nitrogen dangling bond with two Si neighbours and one Ga neighbour plus an added F atom, near the interface of Si₃N₄ grown on the polar faces of Al₀.₂₅Ga₀.₇₅N, a-Si₃N₄, 1.4 Å from interface 1 on metal-polar Al₀.₂₅Ga₀.₇₅N(0001) by HSE06 (remark: one site in one model; the carrier is trapped on other atoms nearby; the site was built around H, so may be tight; a lower structure may be missing; a nearby site is lower; a lower state of another sort isn't counted; not checked against measurements) → binding energy Eb referenced to an isolated F atom, positive for a bound state, with the defect charge unchanged at 0 1.57 eV